DFT results

According to HSE06, trigonal SnZn4Te5 (tin zinc telluride) (No. 156) (remark: doubtful: it includes the strain energy of another functional's geometry) has a ΔHf of -0.47 eV per atom.

According to r²SCAN, hexagonal V2CGe (No. 194) has a ΔHf of -0.57 eV per atom.

At the optB88-vdW level, tetragonal AgIn2AsSe2 (No. 119) shows a ΔHf of -0.33 eV per atom.

According to GGA-PBEsol, tetragonal V-Ag compound V2Ag3 (No. 139) has a ΔHf of 0.35 eV per atom.

At the r²SCAN level, tetragonal Ca2Y6Ga3Si (calcium yttrium gallium silicide) (No. 107) shows a ΔHf of -0.40 eV per atom.

At the PBEsol+D3(BJ) level, Zn6Te5O (Pm) (remark: doubtful: it includes the strain energy of another functional's geometry) shows a ΔHf of -0.35 eV per atom.

According to LDA, Pb3Sn3SeS5 (Cm) has a ΔHf of -0.56 eV per atom.

At the r2SCAN+rVV10 level, monoclinic Cs2SrZn2Se3S (No. 8) shows a ΔHf of -1.44 eV per atom.

According to PET-OMat-S (machine-learned potential), triclinic MnSc2S2Se2 (No. 1) has a ΔHf of -1.24 eV per atom.

According to PET-MAD-S 1.6 (machine-learned potential), orthorhombic PtPbSe (platinum lead selenide) (No. 29) has a ΔHf of -0.45 eV per atom.

At the GGA-PBEsol level, LaAuCu4 (F-43m) shows a ΔHf of -0.26 eV per atom.

At the GGA-PBEsol level, BaAg2SiTe4 (I222) shows a ΔHf of -0.49 eV per atom.